Computed values

Compound & Space group & System & Method & Result \\
\hline
MnGe$_{2}$ (manganese germanide) & I4/mcm, no. 140 & - & r²SCAN & a-axis lattice constant 5.987 Å; c-axis length 5.007 Å \\
ZrSn$_{3}$S$_{5}$BrTe$_{2}$ & Cm, no. 8 & two dopants in close proximity & r²SCAN & a-axis lattice constant 13.31 Å; unit-cell parameter b 7.969 Å; c-axis length 13.18 Å; d$_{min}$(Br–Br) 3.522 Å \\
V2Ni3 & Cmcm & - & r²SCAN & a-axis lattice constant 12.73 Å; unit-cell parameter b 4.384 Å; c-axis length 4.117 Å; mass per unit volume 8.032 g/cm³; mean distance to the closest neighbouring atom 2.445 Å; closest atom–atom distance 2.436 Å \\
HfZrAsP & P6$_{3}$mc, no. 186 & Cl substitutional on P, sublattice concentration 1/8 & r²SCAN & a-axis lattice constant 3.753 Å; c-axis length 12.56 Å; mean dopant–neighbour distance over the 6 closest atoms 2.713 Å; ΔV/V (per-atom volumes) 0.341 % \\
Co2Cu5 & R-3m & Ga substituting for Co, 25% Ga & r²SCAN & a-axis lattice constant 2.543 Å; c-axis length 43.29 Å; mean dopant–neighbour distance over the 12 closest atoms 2.569 Å; ΔV/V (per-atom volumes) 2.801 % \\
CdHg$_{2}$S$_{3}$ (cadmium mercury sulfide) & Cmc2$_{1}$, no. 36 & - & r²SCAN & a-axis lattice constant 12.54 Å; unit-cell parameter b 7.244 Å; c-axis length 6.823 Å \\
KBH$_{4}$ & P4$_{2}$/nmc, no. 137 & Sn substitutional on B, sublattice concentration 1/8 & r²SCAN & a-axis lattice constant 4.803 Å; c-axis length 6.668 Å; mean dopant–neighbour distance over the 4 closest atoms 1.757 Å; ΔV/V (per-atom volumes) 7.194 % \\
Ti$_{2}$PdSi$_{2}$ (titanium palladium silicide) & C2/m, no. 12 & - & r²SCAN & a-axis lattice constant 9.920 Å; unit-cell parameter b 3.800 Å; c-axis length 9.043 Å \\